[r²SCAN] ThTcBN (P4/nmm): formation energy per atom = -1.03 eV/atom
[r²SCAN+rVV10] Ge2TeI2 (P-3m1): formation energy per atom = -0.18 eV/atom
[r²SCAN] SnWO3F2 (P1): formation energy per atom = -2.30 eV/atom
[r²SCAN] cobalt monoboride (Pnma): formation energy per atom = -0.29 eV/atom
[HSE06] strontium gallate (I-4): formation energy per atom = -2.26 eV/atom
[PBEsol] RbBO2 (Fd-3m): formation energy per atom = -2.05 eV/atom; vs lab value: RbBO2 (R-3c): formation enthalpy = -971 kJ/mol (298 K)
[r²SCAN] W2CoB2 (Immm): formation energy per atom = -0.42 eV/atom
[r²SCAN] Li2TaSbO6 (R3): formation energy per atom = -2.39 eV/atom